Simulation summary

Hf6C3N2O (C2/m), (100) surface, 20.5 Å film / DFT (PBEsol) / density of states within about 0.2 eV of the Fermi level: 0.247 states/eV per atom
Zr8Au(100) surface (I4/mmm), 9.5 Å film / DFT (PBEsol) / work function: 3.47 eV
AuCr4GaS8 (F-43m), Cd-on-Au substitution (Cd_Au), 1 in 4 / DFT (PBEsol) (remark: not the ground state) / lattice constant a: 9.967 Å / mean distance from the doped site to its 4 nearest neighbours: 2.440 Å / change in volume per atom: 0.545 %
CaPdCuGa(11-20) surface (R3m), 17.1 Å film / HSE06 hybrid DFT / calculated band gap: 0.00 eV
CaSc4NiO8 (R3m), neutral Ni vacancy, 56-atom cell / HSE12s (remark: doubtful) / calculated widest gap near the Fermi level: 2.312 eV
MgCu3Ga2(10-10) surface (P63/mmc), 7.2 Å film / HISS / work function: 4.29 eV
Y2Ta2C3(001) surface (C2/m), 5.4 Å film / DFT (PBEsol) / work function: 3.91 eV
MgRu2Al3 (P4/mmm), (101) surface, 11.7 Å film / DFT (PBEsol) / density of states within about 0.2 eV of the Fermi level: 0.499 states/eV per atom